First-principles data

pristine NiAl(110), ordered monolayer of the amine C18H39N (R-NH2 → RNH2*, R = octadecyl), 3.46 × 10¹⁴ molecules/cm², 2 per cell / optB88-vdW on rev-vdW-DF2 geometries (remark: this kind of calculation missed its lab check; such changes were mostly too negative; noisy by about 0.05 eV) / work function change upon coating -2.43 eV